DFT (r2SCAN) run on Ba₂Sc₄Os₂SnGe [P4/nmm, #129] finished: K0 = 54 GPa
DFT (r2SCAN) run on nickel cobalt oxide (Ni₂CoO₆) [Pnnm, #58] finished: K0 = 230 GPa
r2SCAN+rVV10 run on RuGe20Te2 [P-3m1] finished: K0 = 75 GPa
DFT (r2SCAN) run on silver vanadium sulfide (Ag₃VS₄) [P-43m, #215] finished: K0 = 25 GPa
DFT (r2SCAN) run on Sc-Pt-Ga compound ScPt₅Ga₂ [I4/mmm, #139] finished: K0 = 209 GPa
DFT (r2SCAN) run on MnBeZn14Ge16As24P8 [P1] finished: K0 = 73 GPa
r2SCAN+rVV10 run on orthorhombic MgGeN2 [Pna21] finished: K0 = 165 GPa
r2SCAN+U run on lanthanum beryllium aluminum oxide (La₃BeAlO₇) [P6₃, #173] finished: K0 = 137 GPa
DFT (r2SCAN) run on In₂TeS₂ [R-3m, #166] finished: K0 = 27 GPa
DFT (r2SCAN) run on TaSbO₄ [P-1, #2] finished: K0 = 82 GPa
r2SCAN+rVV10 run on La₄Sb₂O [I4/mmm, #139] finished: K0 = 70 GPa
r2SCAN+U+rVV10 run on CuSi₂O₅ [P2₁/c, #14] finished: K0 = 84 GPa
r2SCAN+rVV10 run on Mg₂SeS₃ [P2₁, #4] finished: K0 = 65 GPa
DFT (r2SCAN) run on rhodium platinum antimonide (RhPt₃Sb₄) [P2/m, #10] finished: K0 = 141 GPa
r2SCAN+rVV10 run on WSiO₅ [I4/m, #87] finished: K0 = 76 GPa
DFT (LDA) run on tungsten nickel phosphide (WNiP) [P-62m, #189] finished: K0 = 294 GPa
DFT (r2SCAN) run on V3C [Cmcm] finished: K0 = 259 GPa
r2SCAN+U run on Mn₃Si₂O(PO₄)₆ [R-3c, #167] finished: K0 = 65 GPa
DFT (r2SCAN) run on Y-Pd compound Y₃Pd [Pnma, #62] finished: K0 = 54 GPa
r2SCAN+rVV10 run on W3Ga2Si4 [I4/mmm] finished: K0 = 212 GPa
DFT (r2SCAN) run on Pd3Zn10 [I-42m] finished: K0 = 121 GPa
r2SCAN+rVV10 run on zinc titanium nitride (ZnTiN₂) [Pmc2₁, #26] finished: K0 = 171 GPa
DFT (r2SCAN) run on NaCuZnSiS₄ [I-4, #82] finished: K0 = 64 GPa
DFT (r2SCAN) run on Nb-Tc-Os-Al compound NbTcOsAl [F-43m, #216] finished: K0 = 252 GPa